When Al substituting for Ge (site 3 of 3) in Ge3Bi2Te6 [P1] (1 in 9) is calculated with rVV10, the unit cell dimension a is 4.331 Å, the unit cell dimension b is 4.331 Å, the c-axis lattice parameter is 21.94 Å, the average distance from the dopant site to its 3 nearest neighbors is 2.852 Å and the lattice volume change on a per-atom basis is -0.719 %. We ran r2SCAN+SOC on Sn substituting for Al (site 2 of 4) in BaCa3Al8 [Cm] (1 in 24) and found that its DOS within ~0.4 eV of EF is 0.466 states/eV per atom. We ran r²SCAN on Ti₃Ga₅ [Pmmm, #47] and found that its unit cell dimension a is 3.830 Å, its unit cell dimension b is 3.992 Å and its c-axis lattice parameter is 8.083 Å. When the (001) facet of Y₂Pt₂In₃ [C2/m, #12] (20.3 Å slab) is calculated with v2-sregTM, the DOS within ~0.2 eV of EF is 0.636 states/eV per atom. We ran GGA-PBEsol on the (110) facet of Cs₂TaF₂Br₄ [C2/m, #12] (18.3 Å slab) and found that its DOS within ~0.2 eV of EF is 0.508 states/eV per atom. When the (110) facet of Pd₄Ag [Immm, #71] (9.0 Å slab) is calculated with EAM (force field), the surface energy per unit area is 1.38 J/m^2. When the (100) facet of La₃B₂N₄ [Immm, #71] (5.4 Å slab) is calculated with GGA-PBEsol (remark: doubtful: the cells may differ in a second way, such as a distortion that only some of them made, so their differences needn't come from the stated change), the DOS within ~0.2 eV of EF is 0.383 states/eV per atom. We ran GGA-PBEsol on Ca2Pb3As3O12Cl [P63/m] and found that its bulk modulus is 65 GPa. When a sheet of In₄Te₃S is calculated with GGA-PBEsol, the computed band gap is 1.18 eV. When the (010) surface of Ca3Ga2Ge4 [C2/m] (8.2 Å film) is calculated with r²SCAN (remark: doubtful: the cells may differ in a second way, such as a distortion that only some of them made, so their differences needn't come from the stated change), the vacuum work function is 3.51 eV. We ran HSE06 on the (11-20) facet of Ba₂AuP [R3m, #160] (11.4 Å slab) and found that its surface energy per unit area is 0.42 J/m^2. We ran r2SCAN+rVV10 on the (10-10) facet of Mg₃ZnAl₃Ge₂ [P-62m, #189] (17.5 Å slab) and found that its vacuum work function is 3.82 eV.